Simulation summary

Task: estimate the r²SCAN result for a (11-20) slab of wurtzite MnTe (4.4 Å thin film) (remark: not the ground state).
Answer: maximum site-projected spin moment 4.479 μB

Q: What does HSEsol give for Ba2PrSbO6 (R-3)?
A: The maximum site-projected spin moment is 1.898 μB.

Q: What does HSE06 give for NdPd3S4 (Pm-3n, cubic)?
A: The maximum site-projected spin moment is 2.998 μB.

Task: estimate the BEEF-vdW result for NaLi2CoF6 (R3, rhombohedral).
Answer: maximum site-projected spin moment 3.105 μB

Q: What does r²SCAN give for a (100) slab of KSr2RuO5 (Immm, orthorhombic) (7.7 Å thin film) (remark: not the ground state)?
A: The maximum site-projected spin moment is 1.674 μB.

Task: estimate the r²SCAN result for a neutral Co-on-Au antisite in AuCoO2 (P63/mmc) (32-atom cell) (remark: doubtful: the run may have ended in a false, metastable or unconverged electronic or spin state).
Answer: maximum site-projected spin moment 2.091 μB

Q: What does r²SCAN give for a (11-20) slab of NiPtO3 (R-3, rhombohedral) (7.7 Å thin film) (remark: not the ground state)?
A: The maximum site-projected spin moment is 1.583 μB.

Task: estimate the LDA result for rhenium replacing zinc (Re(Zn)) in LiNbO3-type ZnSnO3 (sublattice concentration 1/8) (remark: doubtful: differences from other cells or methods may come from unequal k-meshes, smearings or other settings).
Answer: maximum site-projected spin moment 2.179 μB

Q: What does r²SCAN+rVV10 give for MnNiF6 (R-3, rhombohedral)?
A: The maximum site-projected spin moment is 2.643 μB.

Q: What does TASK give for VPO4F (C2/c)?
A: The maximum site-projected spin moment is 1.121 μB.

Q: What does LDA give for Te substituting for I in CaI2 (R-3m) (1 in 24) (remark: doubtful: differences from other cells or methods may come from unequal k-meshes, smearings or other settings)?
A: The maximum site-projected spin moment is 0.772 μB.

Task: estimate the LDA result for Rb4IrO4 (C2/m).
Answer: maximum site-projected spin moment 1.524 μB

Task: estimate the r²SCAN result for the neutral oxygen vacancy (V(O)) (site 2 of 3) in double perovskite LiLa2ReO6 (40-atom host supercell).
Answer: maximum site-projected spin moment 1.521 μB

Q: What does r²SCAN+D3(BJ) give for Ti substituting for Y in Y6MoO12 (R-3) (1 in 12) (remark: doubtful: differences from other cells or methods may come from unequal k-meshes, smearings or other settings)?
A: The maximum site-projected spin moment is 0.568 μB.

Q: What does HISS give for a (11-20) slab of RbCoBiCl6 (P312, trigonal) (6.7 Å thin film) (remark: doubtful: the result may have an error that comes from the set-up or the analysis)?
A: The maximum site-projected spin moment is 2.679 μB.

Q: What does LDA give for VSn3S6Se2 (Cm, monoclinic)?
A: The maximum site-projected spin moment is 0.896 μB.